Formula; Space group; Functional; Calculated difference between the minimum direct gap and the fundamental gap with the optimally tuned hybrid functional [eV]
K2Zn(SO4)2·6H2O; P21/c; an optimally tuned hybrid (PBE-based, with a spin-orbit correction); 0.00